DFT results

| compound | symmetry | case | method | remark | result |
|---|---|---|---|---|---|
| Mg3Cd2HgTe6 | P3m1 | Li substituting for Hg, 1 in 4 | r²SCAN | doubtful: the moment doesn't fit the electron count, so bands are partly filled on this k-mesh | total magnetic moment per cell 0.553 μB; highest spin moment of any atom 0.086 μB |
| RbCl2F | P4/mmm, No. 123 | (110) facet, 16.8 Å thick film | vdW-DF3-opt1 | doubtful: it includes the strain energy of another functional's geometry | surface energy per unit area 0.19 J/m^2 |